4H-SiC, carbon antisite on the silicon site next to a carbon antisite on the silicon site, polytype 4H, defect charge +1, local symmetry C1 / r2SCAN / mean distance from C to 3 C neighbours (for the defect's C with the shorter distance to its nearest C): 1.534 Å / bond length C-C (the 4th shortest at the defect): 1.569 Å / net spin moment: 1 μB
cyclo[C(CO)CHCHCHCH]* fragmentation to cyclo[CCHCHCHCH]* + CO* on the (100) surface of rhodium / rev-vdW-DF2 / C-C distance in the transition state (breaking bond): 2.02 Å / magnitude of the transition state's imaginary frequency (rigid slab): 384 cm-1 / net Bader charge on the adsorbate in the transition state: -0.32 e / zero-point correction to the forward barrier: -0.07 eV
adsorbate-free Pt(111), Mo atom (bonded to 2 O and 2 Cl, and to 2 Pt of the surface) of intact adsorbed MoO2Cl2, adsorbed at an areal density of 0.94/nm² / r2SCAN on r2SCAN+rVV10 geometries (remark: partly dissociated, with a bond stretched by over 18%) / Bader charge of Mo (ground state): 2.21 e / Bader charge of Mo (with the core hole, counting its charge): 1.77 e / adsorbate's gain of Bader electrons with the core hole (which overstates the charge transfer): 1.11
solid Fe(C8H14NO)2 (C8H14NO has SMILES CC([O-])=CC(C)=NC(C)C), molecular crystal, space group Iba2, 4 formula units per primitive cell / r2SCAN+rVV10//rev-vdW-DF2 (remark: the same calculation in rev-vdW-DF2 missed its lab check on differences between like compounds; melting and decomposition are ignored) / log10 of the vapor pressure in Pa (25 °C): -6.6 / log10 of the vapor pressure in Pa (125 °C): -0.5 / log10 of the vapor pressure in Pa (175 °C): 1.6 / log10 of the vapor pressure in Pa (225 °C): 3.2 / sublimation temperature at a vapor pressure of 1 Torr: 464 K
Ba/Mo co-doped tetragonal HfO2 (P42/nmc) with 3.12% Ba and 3.12% Mo on the cation sites, fully relaxed, single Hf30BaMoO64 SQS / r2SCAN+rVV10 / effective coordination number of Ba: 7.9 / mean bond length of Ba: 2.527 Å / effective coordination number of Hf: 6.5 / mean bond length of Hf: 2.131 Å / effective coordination number of Mo: 4.0 / mean bond length of Mo: 1.790 Å
w-AlN, substitutional platinum impurity at the aluminum site, charge state +1, 2 unpaired electrons, free-carrier scattering neglected, defect concentration 1 × 10²⁰ cm⁻³, directionally averaged / HSE06 (partly with r2SCAN force constants) + T-matrix and Boltzmann transport (remark: the same calculation in r2SCAN missed its lab check on dopants that give free carriers; the defect's scattering is probably a little low; leaves out scattering by the defect's spin or reorientation) / lattice thermal conductivity at 300 K (with only the defect's force-constant change): 158 W/(m K)
adsorbate-free Al(111), band of the rock of CH3 bonded to Al (2 modes per cell) at the reacting site after the step SiMe3* → SiMe2* + Me* (earlier: SiMe3(NMe2) dissociates at its bond to NMe2), simulation cell of 1.1 nm² / PBEsol (remark: not checked against measurements; the product may have lower forms) / infrared intensity (per cell, field normal to the surface): 14 km/mol
amorphous In-Ga-Zn-O (In:Ga:Zn = 1:3:6), O atom (bonded to 1 Ga and 2 Zn at 1.80 to 1.99 Å), quenched structure 7, no defects / r2SCAN with semicore states (remark: such values missed their lab check; a learned potential made the glass) / quadrupole coupling C_Q of ¹⁷O: 3.60 MHz